Simulation summary

HSE06 hybrid DFT predicts that a substitutional chlorine impurity at the oxygen site (Cl_O) in monoclinic zirconium(IV) oxide [P2₁/c] (charge +2, spin 1/2, on the O site with 3 Zr at a mean 2.09 Å, about C1 symmetry, nucleus: Zr with 7 O at 2.05 to 2.31 Å, 2.15 Å from the atom with the most spin) (remark: this charge is never the stable one; the isotropic part lacks core polarization) has a b(⁹¹Zr) (axial hf coupling, A∥ = a + 2b) of 0.57 MHz.